NaLiCdO₂ (#156) by PBEsol (remark: doubtful) => static k value 11.0
RbMgP (#129) by M05 => calculated min. direct gap 3.250 eV
MgBeGe2P4 (I-4), -3.6% biaxial strain in the (001) plane by vdW-DF3-opt2 => strain energy per atom 20.50 meV/atom, mean in-plane stress σ_∥ (positive = tensile) -4.836 GPa
molybdenum borocarbide (Mo₂BC) (#38) by r²SCAN+rVV10 => atomic volume 10.0 A^3/atom
ordered SrS₀.₂Se₀.₈ (#139) by r²SCAN+D4 => calculated min. direct gap 2.727 eV
CdInGaSe₂Te₂ (#5), uniaxially strained by -1.2% along [001] by r²SCAN => strain energy per atom 0.400 meV/atom, σ_uniaxial (tensile > 0) -0.337 GPa
KScPo₂ (#194) by PBEsol => Θ_D (elastic) 167.4 K
SrMgAgZn (#160) by HSE06 => calculated E_g 0.00 eV